{"compound": "Li3InGa", "system": "(11-20) slab, about 9 Å thick, with Cd for the outermost In", "method": "DFT (PBE)", "density of states within about 0.2 eV of the Fermi level [states/eV per atom]": 0.373}